First-principles data

SCAN run on CNNbTa in P6_3mc, neutral niobium vacancy, biaxial ε∥ = -0.8% on (0001), 32 atoms/cell (remark: doubtful: the average over energy may be far from the value at the Fermi level itself, and can even change the other way) finished: density of states within about 0.4 eV of the Fermi energy = 0.258 states/eV per atom
GFN1-xTB (tight binding) run on S2Ti in P-3m1 (remark: doubtful: it relaxed to a cell whose proportions differ from the given one's by over 8%) finished: density of states within about 0.4 eV of the Fermi energy = 0.579 states/eV per atom
PBE+D3(BJ) run on TiMoS3Se in P3m1 (remark: doubtful: the average over energy may be far from the value at the Fermi level itself, and can even change the other way) finished: density of states within about 0.4 eV of the Fermi energy = 0.267 states/eV per atom
PBEsol run on AlGa2PSb2 in P3m1, germanium-on-aluminum substitution, 1/4 substitution finished: density of states within about 0.4 eV of the Fermi energy = 0.134 states/eV per atom